DFT results

1. MnFeAlGaF10 [No. 8]: PBE+U (remark: doubtful: it includes the strain energy of another functional's geometry) energy of mixing from MnFeGa2F10 and MnFeAl2F10 in the C2/m structure 4.013 meV/atom